Computed values

formula  symmetry  system  functional  remark  result
Ca2Cu3Ge  P63/mmc  Sn substituting for Ge, 1 in 6  DFT (r2SCAN)  -  a-axis length 5.362 Å; lattice parameter c 8.516 Å; mean dopant-site bond length (CN = 6) 2.707 Å; lattice volume change on a per-atom basis 1.605 %
hexagonal CdS2SeZn2  P63mc, hexagonal  -  DFT-PBEsol  -  ΔHf -0.70 eV atom⁻¹
Ru  R-3m  neutral H interstitial, 36-atom cell, from the pure elements  SOGGA  doubtful: it includes the strain energy of another functional's geometry  ΔEf -0.06 eV
rhombohedral Au2CuGaSc4  R-3m, rhombohedral  Sn atom occupying a Ga lattice site, 1 in 4  hybrid DFT (HSE06)  -  electronic DOS in a window of about ±0.4 eV centered on the Fermi energy 0.496 states/eV per atom
triclinic As4Ga6InP3  P1, triclinic  neutral Ga vacancy (site 6 of 6), 28-atom cell  TM  -  calculated width of the largest electronic gap close to EF 0.984 eV; calculated E_gap (HOMO-LUMO) 0.000 eV
CaCo2SiP  I4mm  (100) surface, 5.7 Å film  hybrid DFT (HSE06)  -  electronic DOS in a window of about ±0.2 eV centered on the Fermi energy 0.296 states/eV per atom
cubic AlIrTaTc  F-43m, cubic  (1 1 0)-oriented surface, 8.7 Å film  DFT-PBEsol  -  electronic DOS in a window of about ±0.2 eV centered on the Fermi energy 0.575 states/eV per atom
Br6SrTh  -  S atom occupying a Br lattice site (next to 2 Th) in a sheet, 1 in 24  PET-OMat-S (machine-learned potential)  -  substitutional energy 1.28 eV